DFT results

Q: What does r2SCAN+rVV10 give for NpBa2RbS5 (space group Immm)?
A: The heat of formation is -1.93 eV atom⁻¹.

Task: estimate the r2SCAN+rVV10 result for NaTlPbCl6 (space group P-31c).
Answer: heat of formation -1.35 eV atom⁻¹

Task: estimate the r²SCAN result for CuAgBaF6 (space group P312).
Answer: heat of formation -2.42 eV atom⁻¹

Task: estimate the r²SCAN result for BaGeOF4 (space group Pbcm).
Answer: heat of formation -3.23 eV atom⁻¹

Task: estimate the r2SCAN+rVV10 result for Au2GeTe3 (space group Cmc21).
Answer: heat of formation 0.04 eV atom⁻¹

Q: What does r²SCAN give for MgCu2O4 (space group Fd-3m)?
A: The heat of formation is -1.27 eV atom⁻¹.

Task: estimate the r²SCAN result for Cu7In3 (space group P-1).
Answer: heat of formation -0.04 eV atom⁻¹
Measurements on it find a formation enthalpy of -85 kJ/mol (δ).

Q: What does r2SCAN+rVV10 give for YYbCl6 (space group C2)?
A: The heat of formation is -2.54 eV atom⁻¹.

Q: What does r2SCAN+rVV10 give for C7H7ClO2S (space group P2_1/c)?
A: The heat of formation is -0.20 eV atom⁻¹.

Task: estimate the r²SCAN result for Hf2CrMg3N6 (space group C2/m).
Answer: heat of formation -1.35 eV atom⁻¹

Task: estimate the r²SCAN result for Ti2Pd9Cu (space group P4/mmm).
Answer: heat of formation -0.48 eV atom⁻¹

Task: estimate the r²SCAN result for SnAu4Ba (space group Cmcm).
Answer: heat of formation -0.43 eV atom⁻¹

Task: estimate the r²SCAN result for half-Heusler PbAuGd.
Answer: heat of formation -0.79 eV atom⁻¹

Task: estimate the r2SCAN+rVV10 result for N2H8MgF4 (space group P2_1/c).
Answer: heat of formation -1.55 eV atom⁻¹

Task: estimate the r²SCAN result for Hf2TiCu2Zn5 (space group P4/mbm).
Answer: heat of formation -0.23 eV atom⁻¹

Q: What does r²SCAN give for Pr3Si2 (space group P4/mbm)?
A: The heat of formation is -0.69 eV atom⁻¹.

Q: What does r2SCAN+rVV10 give for MoWTe2Se2 (space group P3m1)?
A: The heat of formation is -0.41 eV atom⁻¹.

Task: estimate the r²SCAN result for V2GeN (space group P6_3/mmc).
Answer: heat of formation -0.81 eV atom⁻¹

Task: estimate the r2SCAN+U result for CoLi2F5 (space group C2/c).
Answer: heat of formation -2.68 eV atom⁻¹

Q: What does r²SCAN give for Li5Si2As4 (space group C2/m)?
A: The heat of formation is -0.54 eV atom⁻¹.

Q: What does r2SCAN+rVV10 give for Pt5RhTe12 (space group C2/m)?
A: The heat of formation is -0.43 eV atom⁻¹.

Q: What does r2SCAN+rVV10 give for C18H17N3O (space group P2_1)?
A: The heat of formation is -0.08 eV atom⁻¹.

Q: What does r²SCAN give for LuLaS3 (space group Cmcm)?
A: The heat of formation is -2.45 eV atom⁻¹.

Task: estimate the r2SCAN+U+rVV10 result for Na2InVCl6 (space group P1).
Answer: heat of formation -1.59 eV atom⁻¹